## BaPdP [P-6m2], (11-20) surface, thickness t = 8.3 Å
optPBE-vdW results
electron work function: 3.28 eV

## YNi₄Sn₆ [I-42m], (001) surface, thickness t = 4.6 Å
LDA results
electron work function: 4.35 eV

## Fe2Co [P-6m2], (11-20) surface, 6.1 Å film
r²SCAN results
remark: doubtful
electron work function: 3.76 eV

## Ti₄InSiC₂ [P-6m2], (11-20) surface, thickness t = 7.7 Å
r²SCAN results
electron work function: 3.34 eV

## Zr2CoGa3, (10-10) film, about 9 Å thick (on the ordered crystal's own axes), with Si for the outermost Ga
PBEsol results
electron work function: 3.66 eV

## HfZrTi₂As₂ [I4mm], (100) surface, thickness t = 7.5 Å
HISS results
electron work function: 3.80 eV

## CuGe2As3 [Imm2], (100) surface, 7.9 Å film
r²SCAN results
electron work function: 4.93 eV

## Pd₂Au₃CuSn₆ [C2/m], (110) surface, thickness t = 4.1 Å
vdW-DF-C09 results
electron work function: 4.15 eV

## Ir2In3 [P-3m1], (0001) surface, 22.0 Å film
optB86b-vdW results
electron work function: 4.45 eV

## HfPt₃Se₈, Fe replacing Pt (FePt) (site 2 of 2) in a sheet, 1/9 substitution
SOGGA results
electron work function: 5.10 eV

## Y2PtSi, (001) film, about 7 Å thick (on the ordered crystal's own axes), with Lu for the outermost Y
r²SCAN results
electron work function: 2.81 eV

## Ag₃Al [P-6m2], (11-20) surface, thickness t = 7.2 Å
r²SCAN results
electron work function: 4.31 eV

## Ca2Pd2Ga [C2/c], (100) surface, 4.8 Å film
PBEsol results
electron work function: 2.99 eV

## Co₂NiB [I-4], (110) surface, thickness t = 11.8 Å
HSE06 results
remark: doubtful: the cells may differ in a second way, such as a distortion that only some of them made, so their differences needn't come from the stated change
electron work function: 4.62 eV

## Nb₂MoCo [P4/mmm], (110) surface, thickness t = 4.5 Å
r²SCAN results
remark: doubtful
electron work function: 4.37 eV

## Zr₂Rh₂Au [P4/mbm], (100) surface, thickness t = 3.7 Å
HSE06 results
electron work function: 3.93 eV

## Y₃Ag₃Si₂Ge [P-62m], (10-10) surface, thickness t = 18.1 Å
r²SCAN results
electron work function: 2.78 eV

## HfTa₅W₆ [Immm], (001) surface, thickness t = 6.8 Å
r²SCAN results
electron work function: 4.91 eV

## Ag₂Zn₂Sn [P4/mbm], (100) surface, thickness t = 7.8 Å
HSE06 results
electron work function: 4.29 eV

## YRe₄Si₂ [P4₂/mnm], (001) surface, thickness t = 4.1 Å
HSE12s results
electron work function: 4.46 eV

## RaMnSbF [P4/nmm], (100) surface, thickness t = 6.7 Å
PBEsol results
remark: not the ground state
electron work function: 2.50 eV

## IrSn₄ [Ccce], (010) surface, thickness t = 17.2 Å
vdW-DF-cx results
electron work function: 4.26 eV

## V3Ag2 [I4/mmm], (110) surface, 4.2 Å film
HISS results
electron work function: 4.07 eV

## Ta₃WMo₂ [P4/mmm], (110) surface, thickness t = 9.0 Å
GAM results
electron work function: 4.55 eV

## IrCu3Al6, (11-20) film, about 8 Å thick
PBEsol results
electron work function: 4.68 eV

## Ru₅RhPt₂ [P3m1], (11-20) surface, thickness t = 5.4 Å
PBEsol results
electron work function: 4.81 eV

## hexagonal CoS, (10-10) surface, thickness t = 5.7 Å
r2SCAN+rVV10 results
electron work function: 5.41 eV
expt.: CoS (P63/mmc): work function 4.21 eV (powder, UPS)

## Y₂PdAg [P4/mmm], (110) surface, thickness t = 19.8 Å
HISS results
electron work function: 3.22 eV

## Ir₂Si [Pnma], (001) surface, thickness t = 7.6 Å
N12 results
electron work function: 4.81 eV

## InGa3 [I4/mmm], (100) surface, 8.1 Å film
HISS results
remark: doubtful
electron work function: 4.22 eV

## ScHf5C6 [C2/m], (010) surface, 9.8 Å film
PBEsol results
electron work function: 3.75 eV

## Y₄Rh₂Au [R-3m], (10-11) surface, thickness t = 4.1 Å
HSE06 results
electron work function: 2.35 eV